First-principles data

As1 La2 Sb1 in Imma was studied in PBEsol, where its formation energy equals -1.37 eV/atom.
Within vdW-DF2, O1 Pt3 Zr1 in Pm-3m is found to have a formation energy of -0.30 eV/atom.
Within HSE06, Gd1 Rb1 S1 Se1 in P2/m is found to have a formation energy of -1.96 eV/atom.
K1 O3 Ru1 in P21/m was studied in LDA (remark: doubtful), where its formation energy equals -1.60 eV/atom.
Within SOGGA, Ni2 Ru3 Sc6 in Immm is found to have a formation energy of -0.42 eV/atom.
Within PBEsol, Al1 In4 N3 Sb2 in Imm2 is found to have a formation energy of -0.02 eV/atom.
ZrNi2Sb in P63/mmc was studied in MS-B86bl, where its formation energy equals -0.64 eV/atom.
Within r²SCAN, S2 V1 in Fd-3m is found to have a formation energy of -0.98 eV/atom.
Within HSE06, Mo1 Pd1 in Pmma (remark: doubtful: it includes the strain energy of another functional's geometry) is found to have a formation energy of 0.00 eV/atom.
Ag4 Au3 Cu2 In3 in P3m1 was studied in r²SCAN, where its formation energy equals 0.05 eV/atom.
Pd3 Se4 in C2/m was studied in r2SCAN+rVV10 (remark: doubtful: it includes the strain energy of another functional's geometry), where its formation energy equals -0.32 eV/atom.
Hf6 Pt1 Sn1 in P-3 was studied in r²SCAN, where its formation energy equals -0.44 eV/atom.